trigonal BiLaSbO6 (No. 163) | r2SCAN+rVV10 (remark: the magnetic order is undecided) | magnetic moment 0.1 Bohr magnetons per atom
orthorhombic NbSe5 (No. 63) | r2SCAN+rVV10 | magnetic moment 0.0 Bohr magnetons per atom